SevenNet-0 (machine-learned potential) run on Ti7GaN2 (space group Fm-3m) finished: isotropic shear modulus μ (Hill approximation) = 53.53 GPa, Young's modulus (Voigt–Reuss–Hill average) = 140.4 GPa, second-order elastic constant C11 = 202.8 GPa, second-order elastic constant C12 = 84.56 GPa, second-order elastic constant C44 = 50.09 GPa, ν_H = 0.311